DFT results

ZnPO₃I (P2₁, no. 4); r2SCAN+rVV10; formation energy -1.82 eV per atom
BiCdO₂Cl (P2₁/m, no. 11); DFT (r2SCAN); formation energy -1.38 eV per atom